First-principles data

PW91 run on tungsten disulfide (WS₂), Te substituting for S (Te_S) in a sheet, 1 in 24 (remark: doubtful) finished: valence band maximum below the vacuum level = 5.74 eV